DFT results

4H-Ag, biaxially strained by -2% in the (0001) plane
functional: TPSS
D(E) averaged from about 0.2 eV below to about 0.2 eV above EF: 0.274 states/eV per atom
mean Fermi speed: 13.75 10⁵ m/s

Sc6CoNi3Zn2 [I4mm], +1.6% biaxial strain in the (001) plane, other dimensions held
functional: PBEsol
lowest Γ-point phonon frequency excluding acoustic modes (imaginary reported as negative): 71.21 cm-1

Sr3Ca3CoCu2Al3 [Cm], at 0.5 GPa
functional: PBEsol
D(E) averaged from about 0.4 eV below to about 0.4 eV above EF: 0.876 states/eV per atom

Zr2TiVN4 [P3m1]
functional: PBEsol
E_f: -1.58 eV atom⁻¹